Computed values

Calculations on an ordered substitutional alloy with Sn occupying 1/16 of the Si sites in Si in Fd-3m, cubic (neutral Si15Sn supercell, space group F-43m, uniaxial tension along [111], all other stress components relaxed) with DFT (r2SCAN) yield a lateral strain in the [1-10] direction at 1% elongation of -0.2 %, a lateral strain in the [1-10] direction at 2.5% elongation of -0.4 %, a lateral strain in the [1-10] direction at 5% elongation of -0.7 %, a lateral strain in the [1-10] direction at 7.5% elongation of -1.0 %, a lateral strain in the [1-10] direction at 10% elongation of -1.3 % and a lateral strain in the [1-10] direction at 12.5% elongation of -1.5 %.
Calculations on the gas-phase reaction Si(nPr)Cl3 + HF → Si(nPr)FCl2 + HCl with PBE0-D3(BJ) yield a transition-state imaginary wavenumber (magnitude) of 298 cm^-1, a breaking F-H bond length in the transition state of 1.048 Å, a breaking Si-Cl bond length in the transition state of 2.418 Å, a transition-state Cl-H bond length (bond being formed) of 1.655 Å and a transition-state Si-F bond length (bond being formed) of 1.918 Å.
Calculations on splitting of chemisorbed NH2 into adsorbed NH and a hydrogen adatom on Si-terminated C54-type TiSi2(111) with RPBE//rev-vdW-DF2 yield an activation energy from the adsorbed reactant of 1.21 eV.
With HSE06 on r²SCAN geometries, we obtain for an O atom (bonded to 3 In; 3.81 Å from the defect) at interstitial H (charge -1; as H on metal; nearest metals In at 1.8 Å, Zn at 1.9 Å, In at 2.7 Å, Zn at 2.8 Å and Zn at 3.6 Å) in a-InGaZnO (In:Ga:Zn = 5:1:3) (remark: such values missed their lab check; a learned potential made the glass; usually not the lowest form at this charge) a ¹⁷O QCC (C_Q) of 5.22 MHz.
Calculations on Mo in place of one Co atom 4.0 Å below the ferromagnetic Co(0001) surface with rev-vdW-DF2 yield a height of the molybdenum atom over the uppermost atoms of the pristine surface of -3.96 Å, an off-centre displacement of the molybdenum atom of 0.01 Å, a shortest Mo–Co distance of 2.48 Å, a Bader charge on Mo of 0.61 e, a change in the slab's magnetic moment of -5.4 μB and a largest atomic displacement in the host lattice of 0.06 Å.
With ωB97M-V/SMD//B3LYP-D4 with no outer waters, we obtain for the aqueous equilibrium [Ge(OH)5]⁻ + C2H4O2 ⇌ [Ge(C2H3O2)(OH)4]⁻ + H2O (ligand, in any protonation state: acetate) (remark: not checked against measurements, and ωB97M-V/SMD's mean absolute error on binding constants is 8.1 log units) a decimal logarithm of the equilibrium constant K at 25 °C of 4.7 and a standard Gibbs energy of reaction (Δ_rG°) at 25 °C of -27.1 kJ mol⁻¹.
With DFT (PBEsol), we obtain for Gd,Sc-codoped t-HfO2 (P42/nmc) with 3.12% Gd and 3.12% Sc on the cation sublattice and 1.56% of O sites vacant for charge compensation (zero pressure, one Hf30GdScO63 SQS) (remark: not checked against measurements; the tetragonal cell is distorted, and is tetragonal only on average) a mean electronic dielectric constant of 5.09.
With rev-vdW-DF2//r²SCAN+rVV10, we obtain for aniline adsorbed on hydroxylated monoclinic ZrO2(-111), with 4.5 bridging OH per nm² (coverage 0.75 × 10¹⁴ cm⁻², molecular state) (remark: not checked against measurements; a bond of the surface opens) an adsorption energy, defined as E(adsorbate/surface) − E(surface) − E(free adsorbate) of -1.28 eV.